Computed values

crystal & symmetry & system & method & remark & result \\
\hline
interstitial H2O (molecular or as 2 OH) in a-In-Ga-Zn-O with In:Ga:Zn = 4:2:3 & - & at a site beside a void where it rests at charge 0 as two hydroxyls, with O bonded to Zn at 2.12 Å, In at 2.18 Å, In at 2.21 Å, and O bonded to In at 2.19 Å, In at 2.25 Å, In at 2.43 Å & HSE06 (relaxed in HSE06) & a learned potential made the glass; not checked against measurements, and a related check on crystals missed; one site in one model & reaction energy for dissociation of the molecule into two hydroxyls -0.73 eV \\
Pb2Bi2Te5 & P-3m1 & r2SCAN structure & LAK + Boltzmann transport with a constant mean free path & the same calculation in r2SCAN missed its lab check; without dispersion, so weakly bound layers or chains may lie too far apart; its Fermi surface is small, so slight doping could change this greatly; it has a gap, or nearly one, in some functional, so may be no metal; so anisotropic that a polycrystal's value can lie far from the mean & nH(295 K) from the magnitude of the mean Hall coefficient 0.0228 ×10²² cm⁻³; μ_Hall/ℓ (T = 295 K, MFP ℓ in nm) 6.74 cm²/Vs \\
one Bi atom on unsupported perfect graphene & - & - & rev-vdW-DF2 on r2SCAN+rVV10 geometries & not checked against measurements & penetration barrier through the sheet from the landing site 13.14 eV \\
ligand-dissociation step Mo((CH3)3CN)* ⟶ Mo* + (CH3)3CN* at the Mo(110) surface & - & - & r2SCAN+rVV10//rev-vdW-DF2 & this method puts whole depositions too far uphill; a bond is so stretched that an adsorbate may be little more than its pieces; a ligand is bound by another atom than usual & reaction energy E_rxn, non-interacting separate adsorbates -0.09 eV \\